Calculated properties

At the r2SCAN level, La9In2Sn intermetallic (P4/mmm) shows a formation energy from the elements of -0.44 eV per atom. At the r²SCAN+rVV10 level, Tl2NdTbSe4 (thallium neodymium terbium selenide) (P2/m) shows an average electron effective mass of 0.77 mₑ. According to r²SCAN+rVV10, C9H14O5 (P21) has an E_hull of 190 meV per atom, a cohesive energy of 4.58 eV per atom and a crystallographic density D_x of 1.45 g/cm^3. At the r²SCAN+rVV10 level, As1 Ba2 Ge1 Sb1 (P21/m) shows a Ba 5d PDOS at E_F (states/eV/Ba atom) of 0.054, a Ge 4s PDOS at E_F (states/eV/Ge atom) of 0.038, a Ge 4p PDOS at E_F (states/eV/Ge atom) of 0.092, a Sb 5s PDOS at E_F (states/eV/Sb atom) of 0.011, a Sb 5p PDOS at E_F (states/eV/Sb atom) of 0.17 and an As 4s PDOS at E_F (states/eV/As atom) of 0.001. According to r2SCAN, Mg2Ga7Al2 intermetallic (P-1) has an unscreened Drude plasma energy of 5.58 eV, a lowest unscreened intraband plasma energy over electric-field directions of 4.62 eV, a lowest volume plasmon energy E_p of 13.64 eV, a −Re(ε)/Im(ε) at a wavelength of 633 nm of 0.73, a total solar absorptance of an opaque surface of 21 % and a visible light transmission (VLT) through a 10 nm film of 10 %. According to r2SCAN, PbTaSe2 (lead tantalum selenide) (P-6m2) has a ratio of absorption cross-section to particle volume for a small sphere suspended in water at wavelengths of 400 to 700 nm of 17 μm²/μm³ and a ratio of absorption cross-section to particle volume for a small sphere suspended in water at wavelengths of 700 to 1350 nm of 8.5 μm²/μm³. At the r²SCAN + SOC level, Rb2Si2O5 (C2/c) shows a valence-band spin splitting Δ_v of 0.00 meV, a VB spin-splitting coefficient α of 0.00 eV Å, a spin splitting of the conduction band of 0.00 meV and a conduction-band spin-splitting coefficient α of 0.00 eV Å. At the r²SCAN+rVV10 level, TaWS4 (Pm) shows a modulus of elasticity in shear of 39.1 GPa, a tensile modulus of 96.0 GPa, a Poisson's ratio ν of 0.23, a crystallographic density D_x of 7.31 g/cm^3, a bulk modulus of elasticity of 42.1 GPa and an A^U of 5.9. According to r²SCAN+U, Co1 Mo2 O10 Sb2 (C2/c) has a mean local plus induced spin moment per Co atom of 3 μB. According to r²SCAN + SOC, BaPaNbO6 (barium protactinium niobium oxide) (P-31c) has a valence-band spin splitting Δ_v of 0.00 meV, a VB spin-splitting coefficient α of 0.00 eV Å, a spin splitting of the conduction band of 0.00 meV and a conduction-band spin-splitting coefficient α of 0.00 eV Å. At the r²SCAN+rVV10 level, Al1 O8 Te2 V1 (P21/c) shows a Te 5p electron count per atom (filled states) of 1.8, a VBM-referenced center of mass of the occupied Te 5p partial DOS of -4.25 eV, an O 2p electron count per atom (filled states) of 4.9 and a VBM-referenced center of mass of the occupied O 2p partial DOS of -2.68 eV. According to r²SCAN+rVV10, Ca(SCN)2·4H2O (P3221) has an average Bader charge of Ca of 1.69 e, an average Bader charge of C of 0.57 e, an average Bader charge of O of -1.24 e, an average Bader charge of N of -1.41 e, an average Bader charge of H of 0.60 e and an average Bader charge of S of 0.08 e.